DFT results

Formula  Space group  Functional  Result
Mg3Pt2AuGa3  P-62m  DFT (r2SCAN)  shear modulus 35.0 GPa; Young's modulus 93.6 GPa; Poisson ratio 0.34; density 9.49 g/cm³; hydrostatic bulk modulus 83.8 GPa; universal anisotropy index 2.4
EuIn2As2  P63/mmc  r²SCAN+rVV10  nearest neighbours (In–As) 2.71 Å; nearest neighbours (Eu–As) 3.07 Å
YAg2CuF8  P-1  DFT (r2SCAN)  nearest neighbours (Cu–F) 1.87 Å; nearest neighbours (Y–F) 2.21 Å; nearest neighbours (Ag–F) 2.23 Å
Y2RhPd  Fm-3m  DFT (r2SCAN)  interband ε2 (0.5 eV) 24; interband ε2 (0.75 eV) 33; interband ε2 (1 eV) 27; interband ε2 (1.25 eV) 17; interband ε2 (1.5 eV) 13; interband ε2 (2 eV) 9.5
LiTlPaCl6  P-31c  r²SCAN+rVV10  electron density of states mass 19 m_e; effective density of conduction states at 300 K 2.1e+21 per cm³; distance to the next conduction band of its spin 0.00 eV; distance to the conduction bottom of the other spin 0.34 eV; hole density of states mass 24 m_e; effective density of valence states at 300 K 3e+21 per cm³
Rb2Cu3PdF12  R-3m  r²SCAN shifted to the HSE06 gap  refractive index at 589 nm (across c) 1.76; refractive index at 589 nm (along c) 1.98
1T-TiSeS  P3m1  r²SCAN+rVV10  plasma frequency 1.13 eV; rms Fermi velocity 3.00 ×10⁵ m/s; resistivity times mean free path 137 ×10⁻¹⁶ Ω m²; lowest plasma frequency 0.40 eV; highest plasma frequency 1.35 eV; resistivity times mean free path along best axis 99.7 ×10⁻¹⁶ Ω m²
Zr4FeN2  Cmcm  DFT (r2SCAN)  electrons per atom (filled shells, Zr 4d) 2.8; band centre from the Fermi level (filled shells, Zr 4d) -2.40 eV; electrons per atom (filled shells, Fe 3d) 6.8; band centre from the Fermi level (filled shells, Fe 3d) -2.02 eV; electrons per atom (filled shells, N 2p) 4.1; band centre from the Fermi level (filled shells, N 2p) -4.69 eV